First-principles data

Calculations on Rh₂TeO₆ (space group P4₂/mnm) with r2SCAN yield an average atomic basin volume of rhodium from Bader analysis of 11.5 Å³, an average atomic basin volume of tellurium from Bader analysis of 9.1 Å³ and an average atomic basin volume of oxygen from Bader analysis of 11.0 Å³.

With r2SCAN, we obtain for MgPdCuIn (space group F4̄3m) an average atomic basin volume of magnesium from Bader analysis of 5.7 Å³, an average atomic basin volume of palladium from Bader analysis of 22.9 Å³, an average atomic basin volume of copper from Bader analysis of 17.2 Å³ and an average atomic basin volume of indium from Bader analysis of 18.9 Å³.

Calculations on C₁₁H₁₃N₅ (space group C2/c) with r2SCAN+rVV10 yield an average atomic basin volume of carbon from Bader analysis of 8.1 Å³, an average atomic basin volume of hydrogen from Bader analysis of 5.4 Å³ and an average atomic basin volume of nitrogen from Bader analysis of 14.3 Å³.

Calculations on Cs₃Sb₂Br₆Cl₃ (space group P3̄m1) with r2SCAN+rVV10 yield an average atomic basin volume of cesium from Bader analysis of 39.2 Å³, an average atomic basin volume of antimony from Bader analysis of 19.4 Å³, an average atomic basin volume of bromine from Bader analysis of 38.7 Å³ and an average atomic basin volume of chlorine from Bader analysis of 32.7 Å³.

With r2SCAN, we obtain for Ni₁₄AlAs (space group P4/mmm) an average atomic basin volume of nickel from Bader analysis of 11.0 Å³, an average atomic basin volume of aluminum from Bader analysis of 5.0 Å³ and an average atomic basin volume of arsenic from Bader analysis of 13.8 Å³.

Calculations on Ba₂Au₄InBi₃ (space group P4̄m2) with r2SCAN+rVV10 yield an average atomic basin volume of barium from Bader analysis of 28.2 Å³, an average atomic basin volume of gold from Bader analysis of 28.0 Å³, an average atomic basin volume of indium from Bader analysis of 24.4 Å³ and an average atomic basin volume of bismuth from Bader analysis of 28.5 Å³.

With r2SCAN, we obtain for NiRh₄ZnAl₂ (space group P4/mmm) an average atomic basin volume of nickel from Bader analysis of 10.3 Å³, an average atomic basin volume of rhodium from Bader analysis of 18.3 Å³, an average atomic basin volume of zinc from Bader analysis of 10.2 Å³ and an average atomic basin volume of aluminum from Bader analysis of 5.3 Å³.

With r2SCAN+U, we obtain for Na₂MnOsO₆ (space group I4/m) an average atomic basin volume of sodium from Bader analysis of 7.9 Å³, an average atomic basin volume of manganese from Bader analysis of 7.7 Å³, an average atomic basin volume of osmium from Bader analysis of 9.3 Å³ and an average atomic basin volume of oxygen from Bader analysis of 12.7 Å³.